Computed values

According to r²SCAN, Hf2TiN3 in P-3m1 has a net magnetic moment μ of 0.0 μ_B/atom.